First-principles data

r²SCAN gives Ba₂Sr₂As₂O [I4/mmm, No. 139] (in the unit cell of Ba₂Ca₂As₂O) a theoretical smallest direct gap of 0.703 eV. TPSSh predicts that hafnium titanate [I4₁md, No. 109] has a theoretical smallest direct gap of 3.559 eV. DD-RSH-CAM gives B4 magnesium selenide a theoretical smallest direct gap of 4.302 eV. Measurements on MgSe (zinc blende, F-43m) find a band gap of 4.05 eV (300 K). r²SCAN predicts that Ca₃STe₂ [P3̄m1, No. 164] has a theoretical smallest direct gap of 2.782 eV.